First-principles data

formula, symmetry, case, method, remark, result, experiment
InCa2, Pnma, "(010) face, 10.6 Å film", DFT (PBEsol), -, mean nearest-neighbour distance 3.277 angstrom; slab thickness between the outermost nuclei 9.054 angstrom; min. internuclear distance 3.180 angstrom, -
cubic lanthanum aluminate, Pm-3m, -, DFT (PBEsol), -, electron effective mass m* 0.52 mₑ, -
In2Ga3P5, Cm, "As substituting for P (next to 4 Ga), 1 in 15", DFT (PBE), -, a-axis lattice constant 6.972 angstrom; unit-cell parameter b 20.20 angstrom; unit-cell parameter c 4.022 angstrom; average nearest-neighbor distance at the 4-coordinate dopant site 2.491 angstrom; change in cell volume per atom 0.844 %, -
Cu3Sn, P63/mmc, "neutral Cu-on-Sn antisite, 24-atom cell, Cu-rich", DFT (PBEsol), -, defect formation enthalpy ΔH_f 0.41 eV, -
Co2SrAs2, I4/mmm, "(101) face, 11.1 Å film", DFT (PBEsol), -, mean nearest-neighbour distance 2.421 angstrom; slab thickness between the outermost nuclei 10.05 angstrom; min. internuclear distance 2.191 angstrom, -
wurtzite aluminum nitride, P63mc, "(10-10) face, 5.4 Å film", HSE06@PBE, -, calculated E_g^dir 3.839 eV, "bulk AlN (wurtzite, P63mc): band gap = 6.2 eV (300 K, direct)"
AuPt3, C2/c, "neutral V_Au, 32-atom cell, Pt-rich", PET-OMAD-S (machine-learned potential), -, defect formation enthalpy ΔH_f 0.97 eV, -
CsKF2, P4/mmm, "(110) surface, 8.6 Å film", DFT (PBEsol), -, calculated band gap E_g 4.47 eV, -
MoWS4, C2/m, -, MACE-MPA-0+D3(BJ) (machine-learned potential), -, atomic volume 18.0 Å³/atom, -
CrPdSb2, -, "thin (10-10)-oriented layer, about 7 Å thick", AM05, -, E_vac − E_F 4.53 eV, -
CuPt-ordered GaInSb2, R3m, "(11-20) face, 6.8 Å film", DFT (PBE), -, calculated E_g^dir 0.455 eV, "bulk Ga0.5In0.5Sb (alloy, F-43m): band gap = 0.43 eV"
Nb4TaHfN6, Amm2, "neutral V_Nb (site 1 of 4), 24-atom cell, from the pure elements", DFT (r2SCAN), doubtful: it includes the strain energy of another functional's geometry, defect formation enthalpy ΔH_f 2.75 eV, -
ReWO6, P4/mmm, "neutral V_Re, 32-atom cell", PBE+rVV10L, doubtful, N(E) within ~0.4 eV of E_F 0.441 states/eV per atom, -
zirconium silicate (ZrSiO4), F-43m, "(110) face, 8.8 Å film", HSE06@PBE, -, calculated E_g^dir 2.796 eV, -
ZnMg3O4, C2/m, "(010) face, 6.0 Å film", PBEsol+D3(BJ), doubtful: it includes the strain energy of another functional's geometry, surface formation energy 2.80 J m-2, -
AlInN2, I-42d, -, DFT (PBEsol), -, a-axis lattice constant 4.700 angstrom; unit-cell parameter c 9.207 angstrom, -
half-Heusler ZrCoSb, F-43m, "Si substituting for Sb, 1 in 8", DFT (PBE), -, calculated maximum gap around the Fermi energy 1.011 eV; calculated gap between the highest occupied and lowest unoccupied levels 0.000 eV, -
M'-yttrium tantalate, P2/c, "(010) face, 5.4 Å film", DFT (PBE), -, E_vac − E_CBM 3.00 eV, -
Ag3CuSO, R3m, -, MACE-MPA-0 (machine-learned potential), -, G_H 5.20 GPa; E_Hill 15.17 GPa; highest phonon frequency at q = 0 for the cell used in the calculation 546.8 cm⁻¹; mixing energy relative to Ag4SO and Cu4SO in the P-43m structure -10.39 meV/atom; ν (Hill average) 0.458; polycrystalline longitudinal elastic wave velocity v_l 3.414 km/s, -
Y2ScInN4, R3m, "(11-20) surface, 5.0 Å film", DFT (PBEsol), -, mean nearest-neighbour distance 2.145 angstrom; slab thickness between the outermost nuclei 3.360 angstrom; min. internuclear distance 1.979 angstrom, -
Al3Sc3Y2N8, Pmm2, -, DFT (r2SCAN), -, highest phonon frequency at q = 0 for the cell used in the calculation 743.4 cm⁻¹, -
Hf5C3N2, C2/m, "S substituting for C (site 1 of 2), 1 in 9", DFT (r2SCAN), -, a-axis lattice constant 5.687 angstrom; unit-cell parameter b 3.284 angstrom; unit-cell parameter c 13.49 angstrom; average nearest-neighbor distance at the 6-coordinate dopant site 2.509 angstrom; change in cell volume per atom 2.499 %, -
Zr6CN5, P2/m, "P_N (site 3 of 3), 1 in 10", DFT (r2SCAN), -, a-axis lattice constant 5.736 angstrom; unit-cell parameter b 3.309 angstrom; unit-cell parameter c 8.072 angstrom; average nearest-neighbor distance at the 6-coordinate dopant site 2.466 angstrom; change in cell volume per atom 4.250 %, -
Sn2GeSi, R3m, "(11-20) face, 6.4 Å film, hydrogen-capped", DFT (PBEsol), -, γ (relative to bulk and molecular H2) 0.361 J m-2, -
Na2K2H4SeS3, Cm, -, PET-OMat-S+D3(BJ) (machine-learned potential), -, G_H 5.86 GPa; E_Hill 15.85 GPa; highest phonon frequency at q = 0 for the cell used in the calculation 2580 cm⁻¹; mixing energy relative to KNaH2S2 and KNaH2Se2 in the Pm structure -1.211 meV/atom; ν (Hill average) 0.353; polycrystalline longitudinal elastic wave velocity v_l 3.509 km/s, -
VNbO5, P1, "neutral native vanadium interstitial, 28-atom cell", DFT (r2SCAN), -, total magnetic moment per cell 5 μB; maximum spin magnetic moment on a single atom 1.314 μB, -
TiTaAl4, Amm2, "(010) surface, 3.9 Å film", DFT (r2SCAN), -, E_vac − E_F 4.18 eV, -
SnSi5C6, P3m1, -, r²SCAN0, -, calculated maximum gap around the Fermi energy 2.708 eV; calculated gap between the highest occupied and lowest unoccupied levels 2.708 eV, -
TiHfSbP, P63mc, "(11-20) face, 5.6 Å film", PET-OMat-S (machine-learned potential), -, surface formation energy 1.42 J m-2, -
ferric oxide (Fe2O3), R-3c, -, vdW-DF-C09, -, net magnetic moment μ 0.40 μ_B/atom, "Fe2O3 (γ, spinel, Fd-3m): saturation moment per atom = 0.46 μB"
Al4As3P, P-43m, -, DFT (PBEsol), doubtful, average electronic part of the relative permittivity 9.255; long-wavelength refractive index n_∞ averaged over polarisation directions 3.042, -
B20 NiSi, P213, "neutral N interstitial, 32-atom cell, Ni-rich", DFT (r2SCAN), -, defect formation enthalpy ΔH_f 1.58 eV, -